{"compound": "AgFeO2", "space_group": "I-42d", "method": "r²SCAN+U", "density ρ [g/cm^3]": 5.86, "E_compound − E_competing phases [meV per atom]": 83, "experiment": "AgFeO2 (delafossite, R-3m): density = 6.39 g/cm³ (single crystal, Berman balance in toluene)"}
{"compound": "W9Nb", "space_group": "P4/mmm", "method": "DFT-r2SCAN", "density ρ [g/cm^3]": 18.04, "E_compound − E_competing phases [meV per atom]": 6, "energy of cohesion [eV/atom]": 7.83, "electronic DOS g(EF) [per eV per atom]": 0.40}
{"compound": "AuCl3", "space_group": "P21/c", "method": "r²SCAN+D4", "density ρ [g/cm^3]": 4.75, "E_compound − E_competing phases [meV per atom]": -88, "experiment": "density = 4.67 g/cm³"}
{"compound": "Ni2Tl3Cs4F11", "space_group": "I4/mmm", "method": "r²SCAN+U", "density ρ [g/cm^3]": 6.17, "E_compound − E_competing phases [meV per atom]": 44}
{"compound": "Al2BeRh2", "space_group": "P4/nmm", "method": "DFT-r2SCAN", "density ρ [g/cm^3]": 7.05, "energy of cohesion [eV/atom]": 5.15, "electronic DOS g(EF) [per eV per atom]": 0.29}
{"compound": "tetragonal Pb2CsBr5", "space_group": "I4/mcm", "method": "r²SCAN+rVV10", "density ρ [g/cm^3]": 5.88, "E_compound − E_competing phases [meV per atom]": -17, "energy of cohesion [eV/atom]": 3.14}
{"compound": "Co3V2Si", "space_group": "P63/mmc", "method": "DFT-r2SCAN", "density ρ [g/cm^3]": 7.33, "E_compound − E_competing phases [meV per atom]": 71, "energy of cohesion [eV/atom]": 4.99, "electronic DOS g(EF) [per eV per atom]": 0.86}
{"compound": "LuCl2F", "space_group": "P63/mmc", "method": "r²SCAN+rVV10", "density ρ [g/cm^3]": 5.39, "E_compound − E_competing phases [meV per atom]": 43, "energy of cohesion [eV/atom]": 5.18}